Calculated properties

* α-quartz silica, nearest-neighbor C_O–F_i pair, charge -1, atom: C with 1 F at 1.46 Å and 2 Si at 1.74 Å, part of the defect: r²SCAN ΔSCF (remark: such values missed their lab check) C 1s XPS chemical shift vs. C on the Si site (q = 0) -10.11 eV, C 1s BE shift due to initial-state effects, relative to the C-on-Si defect at q = 0 -9.21 eV, final-state component of the C 1s CLS (vs. C_Si with q = 0) -0.90 eV
* (0001) face of beta-Si3N4 bearing 6.0 NH2 and 6.0 NH species per square nanometre, C atom (in C5H5Mg; bonded to H and 2 C; one of 3 alike) of the adsorbed product of the step N-H* + MgCp2 → N-Mg(C5H5)* + CpH, 0.67 nm⁻² coverage: HSE06 ΔSCF on r²SCAN+rVV10 geometries (remark: not checked against measurements; the product may have lower forms) C 1s XPS chemical shift vs. C bonded to H, 2 C and Mg in gaseous Cp2Mg -2.34 eV
* (OH + H)/Si(100)-(2×1) (one pair per dimer, all OH on one side of the row), C atom (bonded to 3 H and Al; one of 3 alike) of intact adsorbed AlMe3, 0.85 nm⁻² coverage: PBEsol ΔSCF on r²SCAN+rVV10 geometries (remark: not checked against measurements; at best metastable, as a reacted form is lower) C 1s binding energy shift relative to C bonded to 3 H and Al in gas-phase trimethylaluminum -2.32 eV
* am-Al2O3 with a surface OH concentration of 7.2 per nm², C atom (bonded to 2 H, C and N; one of 2 alike) of intact adsorbed trimethyl(pyrrolidino)silane, 0.90 nm⁻² coverage: HSE06 ΔSCF on r²SCAN+rVV10 geometries (remark: not checked against measurements; one small patch, and a learned potential made the glass; the surface is metastable, as it has a lower form; a bond of the surface opens) core-level C 1s binding-energy shift (relative to C bonded to 2 H, N and C in gaseous SiMe3(NC4H8)) 0.14 eV
* hydroxylated m-HfO2(-111) slab with 2.3 singly coordinated and 2.3 bridge-bonded OH groups per nm² of surface, C atom (bonded to H, O and C) of intact adsorbed benzaldehyde, 0.76 nm⁻² coverage: HSE06 ΔSCF on r²SCAN+rVV10 geometries (remark: not checked against measurements; less sure, as electrons probably drifted into a level that the hole pulls down) core-level C 1s binding-energy shift (relative to C bonded to H, O and C in gaseous benzaldehyde) 0.14 eV
* clean RuAl(110) slab, C atom (bonded to O and Mo, and to 2 Ru and Al of the surface; one of 2 alike) of intact adsorbed Mo(CO)6, 1.00 nm⁻² coverage: r²SCAN ΔSCF on r²SCAN+rVV10 geometries (remark: not checked against measurements; at best metastable, as a reacted form is lower) C 1s core-level shift (work function of the adsorbate-free surface added) with respect to C bound to O and Mo in gaseous molybdenum hexacarbonyl -3.44 eV, initial-state part of the C 1s shift (relative to C bonded to O and Mo in gaseous hexacarbonylmolybdenum, after adding the adsorbate-free surface's work function) -0.31 eV, final-state (screening) part of the C 1s shift (relative to C bonded to O and Mo in gaseous hexacarbonylmolybdenum, after adding the adsorbate-free surface's work function) -3.13 eV
* SiO2 on polar 4H-SiC surfaces, added C atom (bonded to 1 C at 1.42 Å and 3 Si at 1.80 to 1.94 Å; 3.1 Å into the 4H-SiC from the interface at the Si face (0001) of 4H-SiC) at interstitial C (charge -1; spin moment 1 μB; 3.1 Å into the 4H-SiC from the interface at the Si face (0001) of 4H-SiC) in a stack: PBEsol ΔSCF on HSE06 geometries (remark: atoms' shifts narrowly missed their lab check; one small model of the interface; the mean of any spin-split line) C 1s core-level shift relative to the mean binding energy inside defect-free 4H-SiC -1.04 eV
* C (Fd-3m), S on C's site next to interstitial H, charge +1, atom: C with 3 C at 1.51 to 1.56 Å and 1 S at 1.71 Å, 1.7 Å from the defect: HSE06 ΔSCF on r²SCAN geometries (remark: such values missed their lab check) C 1s binding energy shift with respect to the pristine bulk 0.98 eV